When pentamolybdenum trisilicide (I4/mcm, #140) (W5Si3-type phase, stretched in the [100] direction under uniaxial stress conditions) is calculated with DFT-r2SCAN (remark: not checked against measurements), the engineering tensile strain at peak stress is 17.5 %.
When TiO2 (I41/amd) (anatase structure, in tension along [100], other stresses relaxed) is calculated with DFT-PBEsol (remark: not checked against measurements; in r2SCAN an instability sets in before the peak), the engineering tensile strain at peak stress is 22.5 %.
We ran DFT-PBEsol on NiAl (Pm-3m) (in tension along [221], other stresses relaxed) (remark: not checked against measurements; in r2SCAN an instability sets in before the peak) and found that its engineering tensile strain at peak stress is 20 %.
We ran DFT-PBEsol on CaO (Fm-3m) (in tension along [100], other stresses relaxed) (remark: not checked against measurements; in r2SCAN an instability sets in before the peak) and found that its engineering tensile strain at peak stress is 17.5 %.
We ran DFT-r2SCAN on titanium disilicide (Cmcm, #63) (C49 (a < c < b), tension along [100] with the remaining stresses relaxed) (remark: not checked against measurements; in r2SCAN an instability sets in before the peak) and found that its engineering tensile strain at peak stress is 17.5 %.